Calculated properties

N12 predicts that CrHfAs2 (P-3m1) (-2% biaxial strain in the (0001) plane) has a net spin moment of 0.00 Bohr magnetons per atom. PBEsol predicts that Zr2CrPt (Cmmm) (remark: doubtful: it relaxed to a cell whose proportions differ from the given one's by over 8%) has a net spin moment of 0.11 Bohr magnetons per atom. LDA gives ScMn2Si2 (I4/mmm) a net spin moment of 0.64 Bohr magnetons per atom. r2SCAN predicts that Na2LiMoF6 (Fm-3m) has a net spin moment of 0.30 Bohr magnetons per atom. HSE12s predicts that Ba2CaRuSe6 (I4/m) has a net spin moment of 0.00 Bohr magnetons per atom. rVV10 predicts that CrCo4 (I4/m) (remark: doubtful) has a net spin moment of 0.77 Bohr magnetons per atom. LDA gives MnZn3Te4 (P-42m) (-1.6% biaxial strain parallel to (110)) a net spin moment of 0.00 Bohr magnetons per atom. PBEsol predicts that brannerite-type MnV2O6 (C2/m) has a net spin moment of 0.56 Bohr magnetons per atom. WC gives Heusler TiFe2Al a net spin moment of 0.23 Bohr magnetons per atom. As measured, TiFe2Al (phase not stated) has a saturation moment per atom of 0.0275 μB (4.2 K). LDA predicts that HfMnCoRh (F-43m) has a net spin moment of 1.17 Bohr magnetons per atom. HSE06 predicts that Sr2CoO3 (Immm) (with the lattice vectors of Ca2CoO3) has a net spin moment of 0.17 Bohr magnetons per atom. PBEsol+SOC gives Li3CeBi2 (P-3m1) a net spin moment of 0.15 Bohr magnetons per atom. PBEsol gives NiCo2Cd3 (P4/mmm) a net spin moment of 0.31 Bohr magnetons per atom. r2SCAN predicts that NaFeI4 (I-4) has a net spin moment of 0.00 Bohr magnetons per atom. PBEsol predicts that Mn2AlSi (P4/mmm) has a net spin moment of 0.63 Bohr magnetons per atom. WC predicts that MnRhPtAl (F-43m) (with the lattice vectors of MnCoPtAl) has a net spin moment of 1.12 Bohr magnetons per atom. PBEsol predicts that ErCoAg (Imma) has a net spin moment of 1.11 Bohr magnetons per atom. LDA gives TiZrVSe6 (R3) (with the lattice vectors of TiZrSnSe6) a net spin moment of 0.13 Bohr magnetons per atom. PBEsol gives Pd5Co (P4/mmm) (with the lattice vectors of Rh5Co) a net spin moment of 0.00 Bohr magnetons per atom. LDA gives CoPtCu10 (C2/m) (at 6 GPa) a net spin moment of 0.09 Bohr magnetons per atom. r2SCAN+rVV10 gives PdCo8 (I4/mmm) a net spin moment of 1.69 Bohr magnetons per atom. HISS gives Co3Pt (Pm-3m) (remark: doubtful: the cell isn't fully relaxed) a net spin moment of 1.64 Bohr magnetons per atom. v2-sregTM gives Sr3Fe2O5 (Immm) a net spin moment of 0.71 Bohr magnetons per atom. r2SCAN+rVV10 predicts that Co9Ni2Ir (P-62m) has a net spin moment of 1.52 Bohr magnetons per atom.